Calculated properties

MoO₃-II (P2₁/m) was studied in r2SCAN+rVV10, where its area-normalized exfoliation energy equals 25.2 meV Å⁻². Lu17MnAl6O36 (P1) was studied in DFT (r2SCAN) (remark: the magnetic order is undecided), where its magnetic moment equals 0.07 μ_B/atom. Within DFT (r2SCAN), Va_Sc⁰ in orthorhombic Sc₂SiSe (Cmcm) (μ_Sc at the Sc-rich limit) is found to have a ΔE_f of 1.76 eV. orthorhombic Hg₃CdSe₄ (Pmn2₁) was studied in DFT (r2SCAN), where its formation energy equals -0.38 eV/atom. Within hybrid DFT (HSE06), AgScSe2 (P-3m1) is found to have a valence band complexity factor N_v*K* from HSE06 of 1.0, a smallest principal hole effective mass (HSE06) of 0.26 m_e, a maximum effective mass of holes over all directions with the HSE06 hybrid functional of 0.68 m_e, a smallest HSE06 direct gap between the top two valence bands near the band edge of 0.27 eV, an assured hole Fermi surface complexity factor (HSE06) of 1.0 and an assured hole density-of-states effective mass (HSE06) of 0.33 m_e. Within r2SCAN+rVV10, a (102) slab of stannite Ag₂ZnSnS₄ is found to have an ionization potential (semilocal DFT) of 5.88 eV and a semilocal EA of 5.13 eV. Within DFT (r2SCAN), Ni5Ge3 (C2/c) (remark: another defect is cheaper) is found to have a formation energy of the most stable exchange antisite pair of 2.15 eV. Within DFT (r2SCAN), a (101) slab of orthorhombic GdPdAl (Pnma) is found to have an electron work function of 2.94 eV. Within DFT (r2SCAN), triclinic MnFe₄Ga (P1̄) is found to have a V/N of 12.5 Å³ per atom. Within DFT (r2SCAN), rhombohedral Ni₂O₃ (R3̄) is found to have a magnetic moment of 0.00 μ_B/atom. hexagonal BaPt₃Cu₂ (P6/mmm) was studied in DFT (LDA), where its shear modulus equals 69 GPa and its Young's modulus E equals 181 GPa. Within the study of a defect (r2SCAN, against HSE06's band edges, with one trapped carrier's self-interaction removed), Si on P's site in zinc-blende AlP (F-43m) is found to have a defect formation energy for a midgap Fermi level, minimized over the allowed atomic chemical potentials of 1.37 eV.